Computed values

1. LaBr2, free-standing 2D crystal, +4% biaxial strain in its plane: DFT-PBE mean distance to the nearest neighbour 3.094 Å, height between the outermost atoms 3.671 Å, shortest distance from La to its first shell of neighbours 3.094 Å, longest distance from La to its first shell of neighbours 3.094 Å
2. Nb2Mo2CN3 (space group P2/m), +2% uniaxial strain along [010], other dimensions held: DFT-PBE mean distance to the nearest neighbour 2.191 Å, shortest distance from C to its first shell of neighbours 2.185 Å, longest distance from C to its first shell of neighbours 2.207 Å
3. NiAs-type MoN (space group P63/mmc), +1% biaxial strain in the (0001) plane, other dimensions held: DFT-PBEsol mean distance to the nearest neighbour 2.172 Å, shortest distance from Mo to its first shell of neighbours 2.172 Å, longest distance from Mo to its first shell of neighbours 2.172 Å
4. MgO (space group P42/mnm), on the lattice of ZnO: DFT-PBEsol mean distance to the nearest neighbour 1.952 Å, mean distance from the Mg site to its 4 nearest neighbours 1.975 Å